Calculations on monoclinic Zr5Hf3C2N2 [No. 5] with MACE-MPA-0 (machine-learned potential) yield a volume of 16.4 Å^3/atom.